1. SnGeSiN4 (Cc, #9), neutral Li interstitial defect (Li(i)), 28-atom cell, from the pure elements: RPBE+D3 (remark: doubtful: it includes the strain energy of another functional's geometry) energy of formation 2.1 eV
2. Zr3Sn (Fm-3m, #225), neutral Zr-on-Sn antisite (Zr(Sn)), 32-atom cell: LDA near-Fermi-level density of states (DOS, window half-width ≈ 0.4 eV) 1.278 states/eV per atom
3. ordered Si0.5Ge0.5C(1 0 0) surface (P-4m2, #115), 7.9 Å film, hydrogen-capped: SCAN (remark: doubtful: it includes the strain energy of another functional's geometry) excess energy per unit surface area vs. the bulk and free H2 molecules -0.232 J/m2
4. sulvanite-type Cu3TaS4 (P-43m, #215): PW91 calculated largest gap near EF 1.931 eV, calculated E_gap (HOMO-LUMO) 1.931 eV; vs expt.: band gap 2.75 eV (sulvanite)
5. ilmenite-type CdSnO3(0001) surface, 10.0 Å film: PBEsol CBM depth below vacuum 4.8 eV
6. rutile TiO2 (P42/mnm), (100) surface, 11.6 Å film: optB86b-vdW (remark: doubtful: it includes the strain energy of another functional's geometry) E_surf 1.1 J/m2; vs expt.: TiO2 (rutile, P42/mnm): mean surface energy 2.2 J/m² (surface enthalpy)
7. Nb3TiO8(0 1 0) surface (Cmmm, #65), 6.9 Å film: PW91 near-Fermi-level density of states (DOS, window half-width ≈ 0.2 eV) 0.691 states/eV per atom
8. Cs2NaCoF6 (R-3m): PBEsol magnetic moment 0.4 Bohr magnetons per atom
9. YSc4N5 (C2/m), (100) surface, 14.1 Å film: PBE E_surf 2.8 J/m2
10. B1 CrN(1 1 0) surface, 7.2 Å film: PBEsol (remark: not the ground state; doubtful: the cells may be in different spin or electronic states, so their differences needn't come from the stated change) magnetic moment 0.4 Bohr magnetons per atom
11. chalcopyrite CuGaSe2, Sn on the Ga site (Sn(Ga)), 1 in 8: PBEsol+D3(BJ) calculated E_gap (HOMO-LUMO) 0.000 eV
12. cubic ZrOS(0 0 1) surface, 5.7 Å film: RPBE ionization potential (IP) 5.4 eV